{"compound": "RbTa8B2Te8", "space_group": "Cm", "method": "r2SCAN", "bulk modulus [GPa]": 21}
{"compound": "Zr19Te20", "space_group": "Pm", "method": "r2SCAN", "bulk modulus [GPa]": 91}
{"compound": "Mn9Al", "space_group": "P4/nmm", "method": "r2SCAN", "bulk modulus [GPa]": 73}
{"compound": "Ca3In2N3", "space_group": "I4/mmm", "method": "r2SCAN", "bulk modulus [GPa]": 76}